First-principles data

## rhombohedral HgInPS in R3m
r2SCAN results
calculated energy gap: 0.44 eV

## trigonal Ga2Sb4N3P3 in P3m1
PBEsol results
volume per atom: 19.8 Å^3/atom

## triclinic C14H4S12 in P-1, +2.4% biaxial strain in the (010) plane, other dimensions held
rVV10 results
remark: doubtful
reciprocal of the direction-averaged inverse hole effective mass: 1.730 m0

## orthorhombic Ag2BiAsSe4 in Imma
PBEsol results
density of states within about 0.4 eV of the Fermi energy: 0.175 states/eV per atom

## monoclinic CH7N7O4 in Pc, +1.5% biaxial strain in the (001) plane
HSE06+D3 results
largest N–ligand distance in the first coordination shell: 1.360 Å
perpendicular strain ε⊥ along the (001) normal: -1.711 %

## trigonal Ti2SiMoC4 in P3m1
r2SCAN results
density of states within about 0.4 eV of the Fermi energy: 0.371 states/eV per atom

## tetragonal YRu4Sn6 in I-42m
PBEsol results
density of states within about 0.4 eV of the Fermi energy: 0.580 states/eV per atom

## tetragonal ZrNi2Si2 in I4/mmm, +2% biaxial strain in the (100) plane, other dimensions held
r²SCAN+SOC results
density of states within about 0.2 eV of the Fermi energy: 0.580 states/eV per atom

## orthorhombic InBPAs in Pmn2_1
MACE-MPA-0 (machine-learned potential) results
E_f: 0.06 eV atom⁻¹

## monoclinic HgSnAs2 in Cm
SCAN+rVV10 results
calculated energy gap: 0.00 eV

## orthorhombic La4GeAsSe2 in Imma, Imma order with 62% unlike pairs
r2SCAN results
ρ: 6.055 g/cm^3
mean nearest-neighbour (NN) spacing: 3.062 Å
cell length a: 8.742 Å
unit-cell parameter b: 12.37 Å
unit cell dimension c: 8.738 Å

## monoclinic CrAsS2 in C2/m
r²SCAN+rVV10 results
density of states within about 0.4 eV of the Fermi energy: 0.234 states/eV per atom
highest spin magnetic moment among all atomic sites: 2.787 Bohr magnetons

## LaLiCu2Ni2 in P-3m1
RPA@r²SCAN results
E_f: -0.05 eV atom⁻¹

## hexagonal Hf6CoTe2 in P-62m
WC results
density of states within about 0.2 eV of the Fermi energy: 0.558 states/eV per atom

## tetragonal GaAl4As4Sb in I-4m2
PBEsol results
calculated direct gap Eg,dir: 0.830 eV

## tetragonal Nb5Si3 in I4/mcm, at 12 GPa
PBEsol+DMFT results
long-time d-shell moment in the paramagnet (maximum over sites): 0.065 Bohr magnetons
maximum short-time (τ = 0) d-shell moment: 1.716 Bohr magnetons
quasiparticle mass enhancement: 1.087

## rhombohedral CuZn5Ga4 in R-3m
SevenNet-l3i5 (machine-learned potential) results
remark: doubtful: it relaxed to a cell whose proportions differ from the given one's by over 8%
volume per atom: 16.5 Å^3/atom

## Ge3Si in P21/m
GFN1-xTB (tight binding) results
remark: without LO-TO splitting
top zone-centre optical mode: 424 cm⁻¹

## monoclinic C6H4ClNO in P2_1, -1% biaxial strain in the (100) plane
rVV10 results
volume per atom: 11.3 Å^3/atom

## hexagonal FeMg6Ge2 in P-62m, -3% biaxial strain in the (11-20) plane
PBEsol results
volume per atom: 17.5 Å^3/atom

## PtAu4Mg4 in I4/mmm
EAM (force field) results
remark: doubtful: it relaxed to a cell whose proportions differ from the given one's by over 8%
VRH shear modulus G: 19.14 GPa
Hill Young's modulus EH: 53.53 GPa
C11: 119.0 GPa
C12: 56.28 GPa
C13: 83.35 GPa
C33: 113.5 GPa

## rhombohedral ZrNb3Fe in R3m
PET-OMat-S (machine-learned potential) results
C44: 47.76 GPa
VRH Poisson's ratio: 0.382
longitudinal wave velocity of the polycrystalline aggregate: 4.818 km/s
transverse elastic wave velocity in the polycrystal: 2.105 km/s
Debye characteristic temperature from elastic data: 273.2 K

## triclinic YScTl2Se4 in P1
SOGGA11 results
remark: doubtful: it includes the strain energy of another functional's geometry
E_f: -1.33 eV atom⁻¹

## hexagonal BaRh3Cd2 in P6/mmm
r²SCAN+SOC results
E_f: -0.15 eV atom⁻¹

## NaBaTiBiO6 in F-43m
r2SCAN results
remark: doubtful: two programs disagree under PBEsol
calculated energy gap: 1.15 eV

## Ba5Bi2OSe in P4/mmm, on the lattice of Ba5Bi2OTe
PBEsol results
conduction-band effective mass: 0.19 m0

## tetragonal Cu3AsSe4 in I-42m, +1.8% shear strain between [100] and [001]
HSE06 results
density of states within about 0.2 eV of the Fermi energy: 0.057 states/eV per atom

## CoRh6Ni in I4/mmm, on the lattice of CoRh6Pt
PBEsol results
remark: doubtful
net magnetization: 0.21 Bohr magnetons per atom

## monoclinic C6H2F4O2 in P2_1/c
HSE06+D3 results
cell length a: 6.689 Å
unit-cell parameter b: 4.680 Å
unit cell dimension c: 10.27 Å
ρ: 2.019 g/cm^3
mean nearest-neighbour (NN) spacing: 1.240 Å
interaxial angle β in the conventional cell: 111.3 °

## MgCu2Cl6 in C2/m
HSE06 results
highest spin magnetic moment among all atomic sites: 0.688 Bohr magnetons

## monoclinic In3AlN3As in Pm, +2.4% biaxial strain in the (100) plane
PBEsol results
strain energy per atom: 12.29 meV/atom
average in-plane normal stress (+ tensile, − compressive): 4.816 GPa

## monoclinic LiBiO2 in P2_1/m
EV93 results
calculated energy gap: 2.58 eV